{"formula": "MgNi10O16V2", "sg": "#166", "xc": "r2SCAN+U", "V/N [Å³/atom]": 9.8}
{"formula": "Sc2InC", "sg": "P63/mmc", "xc": "r2SCAN meta-GGA", "calculated density [g cm⁻³]": 4.85, "crystal binding energy relative to isolated atoms [eV atom⁻¹]": 5.20, "density of states at the Fermi energy [per eV per atom]": 0.26}
{"formula": "Ta8MoGa2Ge", "sg": "Cccm", "case": "(191) surface", "xc": "r2SCAN meta-GGA", "work function φ [eV]": 3.99}
{"formula": "CoLiSiZr", "sg": "#216", "xc": "r2SCAN meta-GGA", "net magnetic moment μ [μ_B/atom]": 0.00}
{"formula": "AlBe2Cl8Ge4LiS8", "sg": "#9", "xc": "r2SCAN meta-GGA", "heat of formation [eV atom⁻¹]": -1.07}
{"formula": "B6C", "sg": "#166", "xc": "r2SCAN meta-GGA", "incompressibility [GPa]": 221}
{"formula": "BaBi4Cu3LaTh", "sg": "#9", "case": "temperature: 300, bands: hse06, carriers: holes, doping: 19", "xc": "AMSET without the carriers' screening of phonons (r2SCAN's bands fitted to HSE06's, with spin-orbit coupling)", "Seebeck coefficient calculated with AMSET at 300 K and a hole concentration of 10¹⁹ cm⁻³ [uV/K]": 324, "(S²σ)_max for hole doping (AMSET, T = 300 K) [μW/(cm K²)]": 43.6, "(S²σ)_max for hole doping along the highest-PF axis (AMSET, T = 300 K) [μW/(cm K²)]": 47.9, "thermoelectric power factor (PF) anisotropy ratio, best/worst axis, with hole doping optimized for the best axis (AMSET, T = 300 K)": 1.2, "p-type zT_max at 300 K for an assumed κ_lat": 0.73}
{"formula": "B3LaO6", "sg": "#146", "xc": "HSEsol", "calculated band gap [eV]": 7.25}
{"formula": "rh-In2O3", "case": "temperature: 900, bands: hse06, carriers: electrons, doping: 19", "xc": "strained cells' stresses (r2SCAN)", "longitudinal elastic modulus (AMSET input) [GPa]": 268}
{"formula": "AlAs4GaHgSi", "sg": "#82", "xc": "HSE06 hybrid DFT", "calculated Eg^dir [eV]": 0.92}
{"formula": "AlB2-type B2Sc", "sg": "#191", "case": "(11-22) face", "xc": "r2SCAN meta-GGA", "surface energy γ [J/m^2]": 2.72}
{"formula": "Al7Ga5O17", "sg": "#8", "xc": "r2SCAN meta-GGA", "heat of formation [eV atom⁻¹]": -2.73}
{"formula": "AgMgBeAlTe4", "sg": "I-4", "xc": "HSE06 hybrid DFT", "V/N [Å³/atom]": 29.1}
{"formula": "TaWPS", "sg": "Pmm2", "case": "spin-orbit: if heavy", "xc": "the Boltzmann equation for a metal (r2SCAN, scaled by Ziman's formula, with PBEsol's spin-orbit correction)", "phonon-limited resistivity at 77 K from the Ziman formula (r2SCAN, including any spin-orbit correction) [μΩ cm]": 3.31}
{"formula": "CoCsNi2O6", "sg": "#162", "xc": "r2SCAN+U+rVV10", "heat of formation [eV atom⁻¹]": -1.14}
{"formula": "LaO6Rh3", "sg": "#12", "case": "temperature: 300, mass of: La, mass: 227.0", "xc": "Boltzmann equation in r2SCAN, with La's mass set to 227", "r2SCAN Boltzmann-transport lattice thermal conductivity κ_lat at 300 K, averaged over x, y and z, with the mass of one element artificially changed [W m-1 K-1]": 19.65, "maximum directional κL at 300 K from the r2SCAN phonon Boltzmann transport equation with one element's mass modified [W m-1 K-1]": 31.24, "lattice thermal conductivity along the least conductive direction at 300 K (BTE, r2SCAN, one element's atomic mass modified) [W m-1 K-1]": 5.81, "κ_lat anisotropy ratio (max/min) at 300 K from the r2SCAN phonon BTE with mass substitution on a single element": 5.38, "isotopically pure average lattice thermal conductivity at 300 K (r2SCAN, BTE, one element's mass changed) [W m-1 K-1]": 19.67, "mean relative phonon linewidth at 300 K (BTE, r2SCAN, one element's mass changed) [%]": 0.78}
{"formula": "L12 TaCo3", "sg": "Pm-3m", "xc": "r2SCAN meta-GGA", "heat of formation [eV atom⁻¹]": -0.08}
{"formula": "Fe4CoGa2", "sg": "R-3m", "case": "(11-20) surface", "xc": "r2SCAN meta-GGA", "work function φ [eV]": 4.67}
{"formula": "half-Heusler AsCoZr", "case": "temperature: 300", "xc": "Boltzmann equation in PET-OMAD, on a structure that the potential relaxed and DFT didn't", "orientationally averaged κph at T = 300 K from the BTE with MLIP force constants [W m-1 K-1]": 17.70, "maximum directional lattice thermal conductivity κ_lat at T = 300 K (BTE with MLIP force constants) [W m-1 K-1]": 17.70, "lowest principal lattice thermal conductivity (LTC) at 300 K from a phonon BTE calculation with a machine learning potential (MLP) [W m-1 K-1]": 17.70, "anisotropy factor κ_lat(max)/κ_lat(min) at T = 300 K from the BTE with MLIP force constants": 1.00, "average lattice thermal conductivity without isotope scattering at 300 K from the Boltzmann transport equation with a machine-learned interatomic potential [W m-1 K-1]": 18.05, "average phonon broadening relative to mode frequency at 300 K from the BTE with a machine-learning force field [%]": 0.60}
{"formula": "TiW4", "sg": "#166", "xc": "r2SCAN meta-GGA", "V/N [Å³/atom]": 15.8}
{"formula": "Rb4Te3S3", "sg": "P1", "case": "(001) surface", "xc": "r2SCAN+rVV10", "surface energy γ [J/m^2]": 0.28}
{"formula": "Br6CsGe2In", "sg": "#146", "xc": "r2SCAN+rVV10", "net magnetic moment μ [μ_B/atom]": 0.00}
{"formula": "LaGa2N3", "sg": "Cmc21", "case": "(110) surface", "xc": "r2SCAN meta-GGA", "surface energy γ [J/m^2]": 1.20}
{"formula": "PbHgS", "sg": "P21/m", "case": "temperature: 600, bands: hse06, doping: 20", "xc": "r2SCAN's bands fitted to HSE06's (with spin-orbit coupling)", "bandgap of the input band structure (HSE06 with spin-orbit coupling, negative if the bands overlap) [eV]": 0.39}